First-principles data

Calculations on Fe8Pt (space group I4/mmm) with DFT-r2SCAN yield a ΔEf of -0.09 eV atom⁻¹.
With DFT-HSE06, we obtain for SrSO4 (space group P212121) a ΔEf of -2.28 eV atom⁻¹. In experiments on SrSO4 (Pnma), the formation enthalpy is -1449.8 kJ/mol (298 K, precipitated).
Calculations on Zn19Hf11Zr8TaN40 (space group Cm) with DFT-r2SCAN yield a ΔEf of -1.12 eV atom⁻¹.
With r2SCAN+D4, we obtain for SbS (space group P-3m1) a ΔEf of -0.18 eV atom⁻¹.
Calculations on Li2PdCu (space group Fm-3m) with DFT-r2SCAN yield a ΔEf of -0.19 eV atom⁻¹.
With DFT-r2SCAN, we obtain for TaCoB (space group Pnma) a ΔEf of -0.57 eV atom⁻¹.
With r2SCAN+U+rVV10, we obtain for Co6Ta2Mo2O17 (space group R32) a ΔEf of -1.93 eV atom⁻¹.
With DFT-r2SCAN, we obtain for rutile SnO2 a ΔEf of -1.87 eV atom⁻¹. In experiments on it, the formation enthalpy is -138.8 kcal/mol (rutile).
Calculations on Pd30Rh6Te23 (space group P1) with DFT-r2SCAN yield a ΔEf of -0.33 eV atom⁻¹.
Calculations on CsHf6Ta6Ge3C6Cl6 (space group P-62m) with DFT-r2SCAN yield a ΔEf of -1.14 eV atom⁻¹.
With DFT-r2SCAN, we obtain for RbTa3Mo6Si18N36 (space group P-6m2) a ΔEf of -1.15 eV atom⁻¹.
Calculations on KMg2PTe (space group C2/m) with DFT-r2SCAN yield a ΔEf of -0.99 eV atom⁻¹.